{"compound": "InLiF₄", "space_group": "Pbcn, #60", "method": "DFT-r2SCAN", "mean surface energy of the equilibrium shape [J/m²]": 0.62, "share of the equilibrium shape on its main form of face [%]": 29, "flatness of the equilibrium shape": 1.31, "elongation of the equilibrium shape": 1.16, "sphericity of the equilibrium shape": 0.91, "formation energy of a 5 nm particle [eV per atom]": -2.891}
{"compound": "Ti₄Ca₂O₇(101) surface", "space_group": "I4/mmm, #139", "method": "DFT-r2SCAN", "work function [eV]": 2.32}